Simulation summary

At the r²SCAN level, Rh₂PdCu₉ (P4/mmm, No. 123) shows a principal component of the electric field gradient at the rhodium site of -0.62 ×10²¹ V/m², a Rh quadrupolar asymmetry parameter ηQ of 0.00, a principal component of the electric field gradient at the palladium site of 0.67 ×10²¹ V/m², a Pd quadrupolar asymmetry parameter ηQ of 0.00, a size of the Pd NMR quadrupolar coupling CQ of 10.6 MHz and a max. NQR freq. (Pd) of 3.19 MHz.